At the r²SCAN level, Cs₂Be₂(SO₄)₃ [No. 8] shows a ΔHf of -1.96 eV atom⁻¹.

According to r²SCAN, potassium auride [No. 194] has a ΔHf of -0.22 eV atom⁻¹.

At the r²SCAN level, MnCrO2 [C2/c] shows a site magnetic moment (max.) of 4.04 Bohr magnetons, a saturation magnetic polarisation Js of 0.28 T and an E(lowest non-FM order) − E(FM) of -155 meV per magnetic atom.

According to r²SCAN, MnV₂O₅ [No. 63] has a magnetic moment per atom of 0.00 Bohr magnetons per atom.

According to r²SCAN, Cs₂AgAs [No. 63] has a magnetic moment per atom of 0.00 Bohr magnetons per atom.

At the HSE level, Cs₂AgYCl₆ [No. 225] shows a computed minimum direct band gap of 5.80 eV.

At the r²SCAN+rVV10 level, ScHBr₂ [No. 194] shows a mass per unit volume of 4.43 g/cm³, a formation energy ΔEcp relative to the most competing phases of -9 meV per atom and a cohesive energy (E_coh) of 3.91 eV atom⁻¹.

According to r²SCAN, LaIrAl₂Si [No. 107] has a magnetic moment per atom of 0.00 Bohr magnetons per atom.

According to r²SCAN, bismuth orthoborate [No. 160] has a magnetic moment per atom of 0.00 Bohr magnetons per atom.

According to rev-vdW-DF2, Li₂HfS₃ [No. 71] has a ΔHf of -1.59 eV atom⁻¹.

At the r²SCAN+rVV10 level, MgGaSe2Br [I-42d] shows a volume of 26.4 Å³ per atom.

At the HSE level, ScVBO4 [Pnma] shows a computed band gap Eg of 3.38 eV.